Computed values

| Crystal | Space group | Functional | Electrical resistivity at 300 K [μΩ cm] | experimental value |
|---|---|---|---|---|
| Heusler ScCu2Ga | Fm-3m | r2SCAN | 17.5 | - |
| Pd5BiSe2 | I4/mmm, no. 139 | r2SCAN | 41.0 | - |
| FeAl3Si2 | Pbcn | PBEsol | 56.1 | - |
| Sc4TiN5 | C2/m, no. 12 | PBEsol | 16.1 | - |
| ZnTi3N2 | P63/mmc, no. 194 | PBEsol | 41.2 | - |
| Hf2Zr3N4 | C2/m, no. 12 | r2SCAN | 43.8 | - |
| BaMg3Hg2 | C2/m | r2SCAN | 47.3 | - |
| Ti2InN | P63/mmc | r2SCAN | 33.6 | - |
| Sr2Pd3Sn5 | Ibam | r2SCAN | 38.8 | - |
| Cu6ZnGe | P-6m2, no. 187 | PBEsol | 6.7 | - |
| CaY | R-3m, no. 166 | PBEsol | 96.5 | - |
| TlBa5I4 | I4/m | r2SCAN | 91.0 | - |
| TmNiGe | Pnma, no. 62 | r2SCAN | 34.4 | - |
| CaNi6Si4 | P-6m2, no. 187 | r2SCAN | 25.7 | - |
| Sc6Se5 | C2/m, no. 12 | r2SCAN | 115.5 | - |
| TiNb3Al2C2 | P3m1 | PBEsol | 24.5 | - |
| Ho3Cu6Sn5 | Immm, no. 71 | r2SCAN | 29.9 | - |
| Ag3ZnIn | P-1, no. 2 | r2SCAN | 9.1 | - |
| Sc5Hf3N8 | R-3m, no. 166 | r2SCAN | 10.1 | - |
| Pr12Ni6Ge | Im-3, no. 204 | r2SCAN | 248.8 | - |
| Ni3Si | Pm-3m | PBEsol | 35.7 | resistivity 93 μΩ cm (293 K) |
| Zr2Ge | P-62m | r2SCAN | 44.5 | - |
| ZrTaC2 | R-3m, no. 166 | r2SCAN | 17.4 | - |
| Au3Tl2Te2 | I213, no. 199 | r2SCAN | 66.4 | - |
| Ti2WB2 | P4/mbm, no. 127 | r2SCAN | 12.3 | - |
| PrRu3B2 | P6/mmm, no. 191 | PBEsol | 30.2 | - |
| BaRh5As3 | Cmcm, no. 63 | r2SCAN | 106.9 | - |
| Zr4N5 | I4/m, no. 87 | PBEsol | 57.2 | - |
| zirconium tin carbide MAX phase | - | r2SCAN | 17.1 | - |
| Mg3Pt12Sb | P4/mmm, no. 123 | r2SCAN | 33.1 | - |
| Y6ScS8 | Fm-3m, no. 225 | r2SCAN | 30.0 | - |
| ScNi2Ge | Fm-3m, no. 225 | PBEsol | 77.6 | - |